DFT results

At the PBE+D3(BJ) level, AlN$_4$P$_3$ in #25 shows a density of 3.221 g/cm3, an avg. NN distance r$_{NN}$ of 1.727 Å, an a-axis lattice constant of 3.471 Å, a cell parameter along the b axis of 5.702 Å, a c of 4.583 Å and a P-site bond length averaged over the 3 nearest neighbours of 1.776 Å.